crystal, space group, system, functional, remark, solution energy E_sol excluding zero-point energy [eV], solution energy E_sol with r²SCAN ZPE [eV]
tantalum diboride, "P6/mmm, #191", "oxygen trapped by the boron vacancy, O next to 1 B, including the vacancy's formation, O taken from O2 gas, removed B referred to the pure element", r2SCAN+rVV10 on rescaled r2SCAN geometries, "not checked against measurements; the real crystal is probably full of vacancies, unlike this ideal one", 0.28, 0.33